Q: What does DFT-HSE06 give for Se_(Ge,Si) at the C49-TiSi$_2$(010)/Si$_{0.5}$Ge$_{0.5}$(001) interface (1.62×10¹⁴ cm⁻²) (remark: a lone dopant may differ; an idealized interface; the same calculation in r2SCAN failed its lab check)?
A: The bulk-to-interface segregation energy ΔE$_{seg}$ (Si$_{0.5}$Ge$_{0.5}$ bulk reference) is -2.96 eV, the segregation energy from bulk C49-TiSi$_2$ is -2.62 eV and the dopant transfer energy from bulk Si$_{0.5}$Ge$_{0.5}$ to bulk C49-TiSi$_2$ is -0.34 eV.

Task: estimate the r²SCAN+rVV10 result for MnAl (001) deposited on rhombohedral BaTiO$_3$ (11$\bar{2}$0).
Answer: minimum distance across the interface d$_{min}$ 1.76 angstrom and interface dipole barrier 0.76 eV

Q: What does r²SCAN+rVV10 give for Zr$_2$N$_2$S (10$\bar{1}$0) deposited on hexagonal CdSe (10$\bar{1}$0)?
A: The work of separation (WoS) is 0.46 J/m², the minimum distance across the interface d$_{min}$ is 2.80 angstrom and the interface dipole barrier is 0.18 eV.

Q: What does r²SCAN+rVV10 give for the MgAl$_2$O$_4$ (001)–Au (111) interface?
A: The interface spacing is 2.64 angstrom.

Task: estimate the r²SCAN+rVV10 with HSE06 band edges result for the AlInP$_2$ (100) [zincblende (110)]/AgAlO$_2$ (10$\bar{1}$0) interface.
Answer: hole barrier from the film into the substrate 1.36 eV and electron barrier from the substrate into the film 0.67 eV

Task: estimate the r²SCAN with HSE06 band edges result for largely disordered HfRu on amorphous Al2O3 with 7 O/nm² between them (remark: a learned potential made the glass; doubtful).
Answer: Φ$_{Bp}$ 4.493 eV

Q: What does r²SCAN+rVV10 give for the HfC (001)–Ag (001) interface?
A: The interfacial cleavage energy is 1.60 J/m², the work of adhesion (capped at twice the metal surface energy) is 1.60 J/m², the contact angle θ is 76 deg and the interface spacing is 2.45 angstrom.

Task: estimate the r²SCAN+rVV10 with HSE06 band edges result for the Ti (11$\bar{2}$0)/1L WSe$_2$ contact (remark: the sheet didn't stay whole; this method failed a lab check: a barrier's change between two contacts, against spectra).
Answer: Φ$_{Bn}$ 0.669 eV and Φ$_{Bp}$ 1.08 eV

Q: What does r²SCAN+rVV10 give for the polar orthorhombic hafnia-structured ZrO$_2$ (110)–W (110) interface?
A: The interface spacing is 1.97 angstrom.

Q: What does r²SCAN+rVV10 give for the PbF$_2$ (111)–Sn (100) interface?
A: The interface spacing is 2.46 angstrom.

Q: What does r²SCAN with HSE06 band edges give for the TiC/AlP (001) interface (remark: this method failed a lab check: a barrier's change between two contacts on one III–V crystal; this method failed a lab check: a barrier's change between two nitrides or other such compounds on Si or Ge)?
A: The Φ$_{Bn}$ is 0.57 eV and the Φ$_{Bp}$ is 1.69 eV.

Q: What does HSE06 with r²SCAN's spin-orbit shift give for MoSTe on phosphorene?
A: The calculated E$_g$(bottom layer) is 1.554 eV and the calculated E$_g$(top layer) is 1.490 eV.